gallium arsenide (GaAs) [#216], in hydrostatic tension by r²SCAN => bond distance r_Ga–As (bond with the largest elongation, mean linear strain 10%) 2.701 Å, bond distance r_Ga–As (bond with the largest elongation, mean linear strain 12%) 2.750 Å, bond distance r_Ga–As (bond with the largest elongation, mean linear strain 14%) 2.799 Å, bond distance r_Ga–As (bond with the largest elongation, mean linear strain 16%) 2.848 Å, bond distance r_Ga–As (bond with the largest elongation, mean linear strain 18%) 2.897 Å